Computed values

silicon, Pt_Si, charge-state-specific ground-state geometry; HSE06 (remark: the spin is unsure; a charge isn't stable at this strain); (0/-1) transition level above the valence band maximum under -2% biaxial (001) in-plane strain, for the lowest-energy orientation: 0.931 eV